LAK on r²SCAN geometries predicts that a Zn atom (bonded to 4 O at 1.89 to 2.02 Å) in low-density amorphous structure of InGaZnO4 at 5.24 grams per cubic centimetre (melt-quench model no. 3, without defects) (remark: such values missed their lab check; a learned potential made the glass) has a ⁶⁷Zn NMR quadrupolar coupling parameter C_Q of 22.4 MHz.